Calculated properties

When the reaction N-H* + Hf(NMe2)4 → N-Hf(NMe2)3* + HNMe2 (Hf(NMe2)4 = tetrakis(dimethylamido)hafnium) at a full inhibitor layer of hexafluoroacetylacetone (enol) (bound by Hhfac + NH2* → C5HO2F6* + NH3; 1.7 per nm²) on amorphous Si3N4, surface groups: 4.3 NH2/nm² + 4.3 NH/nm² (1.16 nm² surface unit cell) is calculated with HSE06-D3(BJ)//r2SCAN+rVV10 (remark: not checked against measurements; its edge-sharing tetrahedra may be unusually reactive; one patch of a glass that a learned potential made; the slab has a lower form), the apparent barrier (transition state vs. separated reactants) is 1.60 eV, the reaction barrier from the adsorbed state is 2.19 eV, the change in transition-state energy on inhibition, inhibited minus uninhibited, most favourable site on each surface is 2.53 eV and the overall reaction energy, separated reactants to separated products is 1.78 eV.

We ran r2SCAN on r2SCAN+rVV10 geometries on the reaction Si-O + H2O → Si-OH + H-O of one molecule with one Si-O bond in organosilicate glass (SiCOH) with CH2 as a quarter of its bridges (modelled as Si32C16O48H32) (at one 1.63 Å bond picked for a low transition state, with the attacked Si bonded to 3 O and 1 C, and the leaving O to 2 Si at an angle of 138° to the bond) (remark: barely checked against measurements; the glass is a bond-switching model; probably about 0.2 eV too low, to judge by coupled cluster on molecules; the highest of 2 saddles) and found that its E_TS (vs. free gas + empty glass) is 0.94 eV and its transition-state energy above the molecule's lowest state beside the bond is 1.30 eV.

When the reaction RuO4 → RuO3* + O* at a full inhibitor layer of methanesulfonic acid (bound by MeSO3H → CH3SO3* + ½ H2; 5.7 per nm²), less one molecule per cell, on bare Ru(0001) (1.57 nm² cell) is calculated with r2SCAN+rVV10 (remark: not checked against measurements; from a constrained structure, not a true saddle; the inhibitors move aside, over an unknown barrier), the apparent barrier (transition state vs. separated reactants) is -2.29 eV, the reaction barrier from the adsorbed state is 0.94 eV and the change in transition-state energy on inhibition, inhibited minus uninhibited, most favourable site on each surface is 2.97 eV.

We ran optB88-vdW//r2SCAN+rVV10 on the reaction O-H* + HfCp2Me2 → O-Hf(C5H5)2Me* + CH4 (HfCp2Me2 = bis(cyclopentadienyl)dimethylhafnium) at a full inhibitor layer of trimethoxy(propyl)silane (bound by Si(nPr)(OMe)3 + H* → SiC5H13O2* + CH4O; 2.8 per nm²), less one molecule per cell, on amorphous SiO2 surface bearing 4.1 OH groups per nm² (1.45 nm² surface unit cell) (remark: not checked against measurements; one patch of a glass that a learned potential made; the slab has a lower form) and found that its apparent barrier (transition state vs. separated reactants) is -0.15 eV, its reaction barrier from the adsorbed state is 0.91 eV, its change in transition-state energy on inhibition, inhibited minus uninhibited, most favourable site on each surface is 0.90 eV, its final-state energy with products adsorbed, relative to reactants at infinite separation is -2.56 eV and its overall reaction energy, separated reactants to separated products is -2.11 eV.

When the reaction Mo(cht)(CO)3 → C10H7MoO3* + H* (by C-H scission; Mo(cht)(CO)3 = tricarbonyl(cycloheptatriene)molybdenum) at a full inhibitor layer of bis(dimethylamino)dimethylsilane (bound by SiMe2(NMe2)2 → SiC4H12N* + C2H6N*; 1.3 per nm²), less one molecule per cell, on bare W(110) (1.48 nm² cell) is calculated with r2SCAN+rVV10 (remark: not checked against measurements), the apparent barrier (transition state vs. separated reactants) is -4.65 eV, the reaction barrier from the adsorbed state is 0.70 eV, the change in transition-state energy on inhibition, inhibited minus uninhibited, most favourable site on each surface is 1.46 eV and the final-state energy with products adsorbed, relative to reactants at infinite separation is -5.57 eV.

When the reaction AcOH → C2H3O2* + H* (by C-H scission; AcOH = acetic acid) on bare (110) face of molybdenum (1.12 nm² surface unit cell) is calculated with RPBE//r2SCAN+rVV10 (remark: r2SCAN+rVV10 missed its lab check on barriers), the apparent barrier (transition state vs. separated reactants) is 0.32 eV.

We ran optB88-vdW//r2SCAN+rVV10 on the reaction HfI4 → HfI3* + I* at a full inhibitor layer of ethanol (bound by EtOH → C2H5O* + ½ H2; 4.7 per nm²) on bare Cu(111) (1.48 nm² cell) (remark: not checked against measurements; from a constrained structure, not a true saddle; includes a rearrangement of the surface; the inhibitors move aside, over an unknown barrier) and found that its apparent barrier (transition state vs. separated reactants) is -1.54 eV and its change in transition-state energy on inhibition, inhibited minus uninhibited, most favourable site on each surface is 0.42 eV.

When the reaction Mo(C6H6)2 → Mo(C6H6)* + C6H6 at a full inhibitor layer of bis(dimethylamino)dimethylsilane (bound by SiMe2(NMe2)2 + H* → SiC4H12N* + C2H7N; 1.8 per nm²) on amorphous Al2O3 surface bearing 7.2 OH groups per nm² (1.11 nm² surface unit cell) is calculated with HSE06-D3(BJ)//r2SCAN+rVV10 (remark: not checked against measurements; a structure isn't fully relaxed; from a constrained structure, not a true saddle; one patch of a glass that a learned potential made; the slab has a lower form), the apparent barrier (transition state vs. separated reactants) is 1.12 eV and the change in transition-state energy on inhibition, inhibited minus uninhibited, most favourable site on each surface is 0.31 eV.

When the reaction MoCl5 → MoCl4* + Cl* at a full inhibitor layer of (dimethylamino)trimethylsilane (bound by SiMe3(NMe2) → SiC3H9* + C2H6N*; 1.3 per nm²) on clean C54-TiSi2(001) surface (1.57 nm² surface unit cell) is calculated with r2SCAN+rVV10 (remark: not checked against measurements; from a constrained structure, not a true saddle; the slab has a lower form), the apparent barrier (transition state vs. separated reactants) is -5.34 eV, the reaction barrier from the adsorbed state is 1.48 eV and the change in transition-state energy on inhibition, inhibited minus uninhibited, most favourable site on each surface is 1.91 eV.

We ran rev-vdW-DF2//r2SCAN+rVV10 on the reaction Ru(EtCp)(dmpd) → Ru(EtCp)* + dmpd* (Ru(EtCp)(dmpd) = (2,4-dimethylpentadienyl)(ethylcyclopentadienyl)ruthenium) at a full inhibitor layer of butanal (bound by butanal → C4H7O* + ½ H2; 5.6 per nm²), less one molecule per cell, on clean TiN(100) (1.78 nm² surface unit cell) (remark: not checked against measurements; from a constrained structure, not a true saddle) and found that its apparent barrier (transition state vs. separated reactants) is 5.32 eV, its reaction barrier from the adsorbed state is 5.90 eV and its change in transition-state energy on inhibition, inhibited minus uninhibited, most favourable site on each surface is 4.95 eV.

We ran PBE0-D3(BJ) on r2SCAN+rVV10 geometries on the reaction Si-O + HF → Si-F + H-O of one molecule with one Si-O bond in glassy Hf2Si2O5N2 (at one 1.6 Å bond picked for a low transition state, with the attacked Si bonded to 3 O and 1 N, and the leaving O to 1 Si and 1 Hf at an angle of 137° to the bond) (remark: barely checked against measurements; a learned potential made the glass; other bonds change too; probably about 0.2 eV too low, to judge by coupled cluster on molecules; the search is unsure in glasses with a metal; the highest of 2 saddles; the attacked bond doesn't fully break) and found that its E_TS (vs. free gas + empty glass) is -0.34 eV.

When the reaction Ru(tmm)(CO)3 → Ru(tmm)(CO)2* + CO (Ru(tmm)(CO)3 = tricarbonyl(trimethylenemethane)ruthenium) at a full inhibitor layer of ethanol (bound by EtOH + OH* → C2H5O* + H2O; 5.9 per nm²), less one molecule per cell, on amorphous HfO2 surface bearing 6.7 OH groups per nm² (1.19 nm² surface unit cell) is calculated with rev-vdW-DF2//r2SCAN+rVV10 (remark: not checked against measurements; one patch of a glass that a learned potential made), the apparent barrier (transition state vs. separated reactants) is 1.94 eV, the reaction barrier from the adsorbed state is 2.44 eV, the change in transition-state energy on inhibition, inhibited minus uninhibited, most favourable site on each surface is 1.05 eV, the final-state energy with products adsorbed, relative to reactants at infinite separation is 1.82 eV and the overall reaction energy, separated reactants to separated products is 2.18 eV.

When the reaction Si-H* + Hf(MeCp)2Me2 → Si-Me* + HfH(MeCp)2Me (Hf(MeCp)2Me2 = dimethylbis(methylcyclopentadienyl)hafnium) on Si(100) (2×1) reconstructed surface with every dimer atom capped by one H (1.18 nm² surface unit cell) is calculated with r2SCAN+rVV10 (remark: this method missed its lab check on barriers), the apparent barrier (transition state vs. separated reactants) is 0.58 eV.

We ran r2SCAN+rVV10 on the reaction Ru(EtCp)2 → C14H17Ru* + H* (by C-H scission, and then H2O leaves to the gas; Ru(EtCp)2 = bis(ethylcyclopentadienyl)ruthenium) at a full inhibitor layer of acetylacetone (enol) (bound by Hacac + OH* → C5H7O2* + H2O; 2.8 per nm²) on Cu2O(100) with 5.6 bridging OH/nm² (model of native copper oxide) (1.43 nm² surface unit cell) (remark: not checked against measurements) and found that its apparent barrier (transition state vs. separated reactants) is 2.20 eV, its reaction barrier from the adsorbed state is 2.84 eV, its change in transition-state energy on inhibition, inhibited minus uninhibited, most favourable site on each surface is 1.69 eV, its final-state energy with products adsorbed, relative to reactants at infinite separation is 1.43 eV and its overall reaction energy, separated reactants to separated products is 3.05 eV.

We ran rev-vdW-DF2//r2SCAN+rVV10 on the reaction Ru(EtCp)2 → C14H17Ru* + H* (by C-H scission; Ru(EtCp)2 = bis(ethylcyclopentadienyl)ruthenium) at a full inhibitor layer of (dimethylamino)trimethylsilane (bound by SiMe3(NMe2) + H* → SiC3H9* + C2H7N; 2.5 per nm²) on disordered RuO2/Ru(0001) with 3.8 OH nm⁻², a stand-in for ruthenium's native oxide (1.57 nm² surface unit cell) (remark: not checked against measurements; from a constrained structure, not a true saddle; its electronic state is in doubt; one patch of a glass that a learned potential made) and found that its apparent barrier (transition state vs. separated reactants) is 2.21 eV, its reaction barrier from the adsorbed state is 2.83 eV and its change in transition-state energy on inhibition, inhibited minus uninhibited, most favourable site on each surface is 2.02 eV.

When the reaction O-H* + MoO2Cl2 → O-MoO2Cl* + HCl at a full inhibitor layer of butylphosphonic acid (bound by BuPO3H2 + OH* → PC4H10O3* + H2O; 4.5 per nm²) on hydroxylated monoclinic ZrO2(-111) with 4.5 bridging OH nm⁻² (1.33 nm² surface unit cell) is calculated with HSE06-D3(BJ)//r2SCAN+rVV10 (remark: not checked against measurements; from a constrained structure, not a true saddle; the reference layer relaxed to a lower form), the apparent barrier (transition state vs. separated reactants) is 2.93 eV, the reaction barrier from the adsorbed state is 3.54 eV and the change in transition-state energy on inhibition, inhibited minus uninhibited, most favourable site on each surface is 5.26 eV.

When the reaction [C2H3O2]* + MoO2Cl2 → Cl* + [C2H3O2]MoO2Cl* at a full inhibitor layer of acetic acid (bound by AcOH + OH* → C2H3O2* + H2O; 5.7 per nm²) on OH-covered wurtzite CoO(0001) (5.7 bridging OH/nm²) as a model for the native oxide on Co (1.40 nm² surface unit cell) is calculated with optB88-vdW//r2SCAN+rVV10 (remark: not checked against measurements; from a constrained structure, not a true saddle; this method nearly closes the oxide's gap), the apparent barrier (transition state vs. separated reactants) is -0.56 eV.